Calculated properties

| crystal | symmetry | system | theory | remark | specific surface energy [J/m^2] |
|---|---|---|---|---|---|
| Zr4Al(110) | #87 | film thickness 5.0 Å | MACE-MPA-0 (machine-learned potential) | - | 1.76 |
| Sn4PSe3(100) | #139 | film thickness 11.6 Å | DFT-LDA | doubtful: it includes the strain energy of another functional's geometry | 0.32 |
| Ta2MoGe2Si4(001) | #5 | film thickness 19.8 Å | MACE-MPA-0 (machine-learned potential) | - | 1.53 |
| TaAu5 | P-62m | (10-10) surface, 17.1 Å film | HSE12s | doubtful: it includes the strain energy of another functional's geometry | 1.38 |
| Al2BiSbO8 | Cmmm | (010) surface, 9.8 Å film | DFT (PBEsol) | - | 0.80 |
| hcp ruthenium metal(10-11) | - | film thickness 4.1 Å | PET-OMat-S (machine-learned potential) | - | 2.76 |
| KMgSbCl6 | P312 | (11-20) surface, 6.7 Å film | DFT (PBEsol) | - | 0.15 |
| ZrNb3C3(11-20) | #160 | film thickness 4.7 Å | MACE-MPA-0 (machine-learned potential) | - | 2.56 |